* C3H4N4Na2O7 in C2/c: r²SCAN+rVV10 bulk modulus 31 GPa
* orthorhombic Ba<sub>2</sub>GaSbS<sub>5</sub> in Cmc2<sub>1</sub>, #36: r²SCAN+rVV10 field gradient Vzz (Ga) -4.04 ×10²¹ V/m², field gradient's asymmetry (Ga) 0.32, quadrupole coupling size (Ga) 16.7 MHz, highest NQR line (Ga) 8.48 MHz, field gradient Vzz (Sb) -18.2 ×10²¹ V/m², field gradient's asymmetry (Sb) 0.03
* C7H8N2O3S in P-1: r²SCAN+rVV10 shifted to the HSE06 gap onset of direct absorption at 1 per μm 3.58 eV, calculated onset above band gap 0.25 eV, onset of direct absorption at 10 per μm 3.58 eV, direct absorption at 589 nm 0.00 per μm, efficiency of an ideal solar cell 0.5 μm thick by direct absorption 0.9 %
* orthorhombic LaNi<sub>2</sub>Sn in Pmma, #51: r2SCAN interband ε2 (3 eV) 11, interband ε2 (5 eV) 7.1
* monoclinic Ra<sub>2</sub>TcF<sub>8</sub> in C2/m, #12: r2SCAN magnetisation 0.16 T
* SrCa8Sb6 in R-3: r²SCAN+rVV10 electron effective mass 0.73 electron masses
* tetragonal Mg<sub>2</sub>FeRh<sub>3</sub> in P4/mmm, #123: r2SCAN electrons per atom (filled shells, Fe 3d) 6.4, band centre from the Fermi level (filled shells, Fe 3d) -3.75 eV, electrons per atom (filled shells, Rh 4d) 8.7, band centre from the Fermi level (filled shells, Rh 4d) -2.18 eV
* SrCa3Ag4 in P4/mmm: r2SCAN wavelength (dip in reflectance) 690 nm, reflectance (dip in reflectance) 51 %
* CsNaFe2Br8 in P-1: HSE06 sizes of the largest moments within atomic spheres (Fe) 3.93 μB, sizes of the largest moments within atomic spheres (Br) 0.14 μB
* monoclinic Sr<sub>6</sub>Ga<sub>2</sub>N in P2<sub>1</sub>/c, #14: r2SCAN mean Bader charge (Sr) 1.20 e, mean Bader charge (Ga) -2.37 e, mean Bader charge (N) -2.04 e
* tetragonal MnZn<sub>2</sub> in I4<sub>1</sub>/amd, #141: r2SCAN log moment slope with log volume 0.85, hydrostatic bulk modulus 88.4 GPa
* cubic LaCuZn<sub>2</sub> in F-43m, #216: r2SCAN mean Bader basin volume (La) 21.2 Å³, mean Bader basin volume (Cu) 18.5 Å³, mean Bader basin volume (Zn) 18.7 Å³